Computed values

| Formula | Space group | System | Theory | Result |
|---|---|---|---|---|
| KRhTe2(10-10) surface | #164 | 17.7 Å film | TM | ionization potential 3.91 eV |
| MgBeSi2As2P2 | #5 | - | DFT (PBEsol) | cell volume per atom 19.8 Å^3/atom |
| Mg2Pb2Se3Te(010) surface | #1 | 8.3 Å film | DFT (PBEsol) | CBM depth below vacuum 3.56 eV |
| CoSn4(110) surface | #68 | 8.2 Å film | PET-OMat-S (machine-learned potential) | surface formation energy 0.54 J/m² |
| NbW2S4Te2 | P1 | - | r2SCAN meta-GGA | N(E) within ~0.4 eV of EF 0.389 states/eV per atom |
| La3Co2Ge4(010) surface | #12 | 8.3 Å film | HISS | work function Φ 3.44 eV |
| U2Fe2Sn(100) surface | #127 | 10.8 Å film | DFT-LDA | N(E) within ~0.2 eV of EF 1.587 states/eV per atom |
| FrTl3I4 | #65 | neutral vacancy on the thallium sublattice (site 1 of 2), 32-atom cell | BEEF-vdW | net spin magnetisation per cell 0.972 μB; maximum local spin moment 0.082 μB |